First-principles data

1. rhombohedral Bi2Te3 (R-3m), Cu on Bi's site: DD-RSH-CAM + a hydrogenic model with r2SCAN's band mass (remark: spin-orbit coupling matters here, and is left out; less sure for a partly filled d or f shell; this method missed its lab check) (0/−) defect level above the top of the valence band 0.00 eV, (0/−) defect level below the bottom of the conduction band 0.70 eV, (−/2−) defect level above the top of the valence band 0.00 eV, (−/2−) defect level below the bottom of the conduction band 0.70 eV
2. YAG (Y3Al5O12) (Ia-3d), C on Y's site: DD-RSH-CAM shortest C–O bond length, q = -2 1.26 Å, displacement of C from the lattice site in charge state -2 1.21 Å, shortest C–O bond length, q = -3 1.40 Å, displacement of C from the lattice site in charge state -3 1.26 Å
3. hydroxylated monoclinic HfO2(-111), with 2.3 terminal OH and 2.3 bridging OH per nm², O atom (in C5MoO5; bonded to C; O-C 1.15 Å) of the adsorbed product of the step Mo(CO)6 → Mo(CO)5* + CO, coverage 0.76 per nm²: r2SCAN+rVV10 (remark: the product may have lower forms) vertical distance above the highest heavy atom of the adsorbate-free surface 4.3 Å
4. reduced-density amorphous InGaZnO₄ (ρ = 5.53 g cm⁻³), Ga atom (neighbours O at 1.81, 1.81 and 1.87 Å; H at 1.66 Å; nearest metal Zn at 3.03 Å; 1.66 Å from the defect) at an O vacancy holding one H (charge +1; as H on metal; the missing O was bonded to 2 In and 1 Ga; nearest metals Ga at 2.0 Å, In at 2.1 Å, In at 2.7 Å, Ga at 3.0 Å and Zn at 3.3 Å): DFT-r2SCAN (remark: such values missed their lab check; a learned potential made the glass) NQCC C_Q for Ga-71 16.6 MHz, electric-field-gradient (EFG) asymmetry η 0.63
5. clean NiSi(010) (Pnma setting, b the shortest axis), Si atom (bonded to 4 H, and to 2 Ni of the surface) of intact adsorbed SiH4, adsorbed at a surface density of 0.89 × 10¹⁴ per cm²: PBEsol ΔSCF on r2SCAN+rVV10 geometries (remark: not checked against measurements; the thin slab distorts; the surface is metastable, as it has a lower form; at best metastable, as a reacted form is lower) Si 2p3/2 binding energy shift relative to Si bonded to 4 H in gas-phase SiH₄, with the work function of the adsorbate-free surface added -2.18 eV
6. reaction Ir(acac)(CO)2* → Ir(CH3C(O)CHC(CH2)O)(CO)2* + H* on Al/Ir-terminated IrAl(110), acac: acetylacetonate: rev-vdW-DF2 breaking C-H bond distance at the TS 1.51 Å, abs(ν_imag) at the TS, rigid slab 676 cm⁻¹, Bader charge on the adsorbate in the transition state (net) -1.22 e, ZPE correction to the forward barrier -0.20 eV
7. rock salt AlN with Zr on 12.5% of the cation sites and compensating vacancies on 4.17% of the cation sites, stress-free, one quasi-random Al40Zr6N48 cell: r2SCAN+rVV10 (remark: not checked against measurements) a-axis length 4.136 Å
8. amorphous HfF4, top Hf atom (originally bonded to 6 F) carrying 3 HCOO (the surface has 3 F fewer), 1.39 nm² cell: r2SCAN+rVV10 (remark: one site of one small amorphous model) QTAIM charge of the Hf atom 2.88 e, Q_Bader(ligands, total) -2.02 e, outward atomic displacement of Hf 0.07 Å, d_min(Hf–surface) 2.08 Å, number of bonds anchoring the hafnium atom to the surface that remain 3